Simulation summary

Within LAK on r²SCAN geometries, an O atom (bonded to 3 Ga; to 1 In and 2 Ga without the defect; 3.38 Å from the defect) at interstitial H (charge -1; as a hydroxyl; nearest metals Ga at 2.2 Å, Ga at 2.3 Å, Ga at 2.6 Å, Zn at 2.7 Å and Ga at 2.8 Å) in a-InGaZnO4 cooled at a rate of 270 × 10¹² K/s (remark: such values missed their lab check; a learned potential made the glass; metals trap two of the electrons, and in HSE06 such forms are almost never as stable as charge +1; includes a lasting rearrangement of the glass) is found to have a ¹⁷O QCC (C_Q) of 5.27 MHz.